Computed values

B2GP-PLYP-D3(BJ)//ωB97X-D3(BJ) gives the loss of CH₃ from NiPr₂ to give CH₃CHNCH(CH₃)₂ in the gas phase (parent molecule: diisopropylaminyl radical) (remark: not checked against measurements) a bond dissociation energy at 0 K of 0.69 eV. ωB97M-V//ωB97X-D3(BJ) gives the gas-phase dissociation ZrCl3(OtBu) → ZrCl3 + OtBu (remark: not checked against measurements) a bond dissociation energy at 0 K of 5.13 eV. PBE0-D3(BJ)//ωB97X-D3(BJ) predicts that the loss of CO from MoCl₂(CO)₃ to give MoCl₂(CO)₂ in the gas phase (remark: not checked against measurements; a ground state's spin is unsure) has a bond dissociation energy at 0 K of 1.02 eV. ωB97M-V//ωB97X-D3(BJ) gives the gas-phase dissociation BCl2(OSiMe3) → BCl(OSiMe3) + Cl (remark: not checked against measurements) a bond dissociation energy at 0 K of 5.24 eV. r²SCAN-D4//ωB97X-D3(BJ) gives the gas-phase dissociation FeOBr → FeBr + O (remark: not checked against measurements; a ground state's spin is unsure) a bond dissociation energy at 0 K of 5.11 eV. B2GP-PLYP-D3(BJ)//ωB97X-D3(BJ) predicts that the gas-phase dissociation ZnHEt → ZnEt + H (remark: not checked against measurements) has a bond dissociation energy at 0 K of 3.21 eV. ωB97M-V//ωB97X-D3(BJ) predicts that the reaction SCl₂(g) → SCl(g) + Cl(g) (remark: not checked against measurements) has a bond dissociation energy at 0 K of 2.62 eV. PBE0-D3(BJ)//ωB97X-D3(BJ) gives the gas-phase dissociation BH → B + H (remark: not checked against measurements) a bond dissociation energy at 0 K of 3.34 eV.